V_O–F complex near the a-SiO2/a-InGaZnO4 interface, model 2, a-InGaZnO4 side of interface 1, d = 3.2 Å by HSE06 (remark: one site in one model; a nearby site is lower; a lower state of another sort isn't counted; a lower structure may be missing; includes a wider rearrangement of the stack; not checked against measurements) -> binding energy (positive if bound) relative to interstitial F 7.0 Å into the amorphous InGaZnO4, Fermi level at the VBM of amorphous InGaZnO4 0.40 eV, binding energy (positive if bound) relative to interstitial F 7.0 Å into the amorphous InGaZnO4, Fermi level at mid-gap of amorphous InGaZnO4 3.48 eV